Calculated properties

1. an adatom of Cl on free-standing monolayer MoS2 (2H) under 2% biaxial compression: HSE06 (remark: not checked against measurements) binding energy of the free neutral atom to the sheet (positive if bound) 0.52 eV
2. Nb interstitial inside the layer of free-standing monolayer 2H-WS2: HSE06 (remark: the same atoms are lower as another defect; not checked against measurements) binding energy of the free neutral atom to the sheet (positive if bound) 0.97 eV
3. substrate-free 1L-MoSi2N4 with one adsorbed N atom: rev-vdW-DF2 (remark: not checked against measurements) binding energy of the free neutral atom to the sheet (positive if bound) 0.46 eV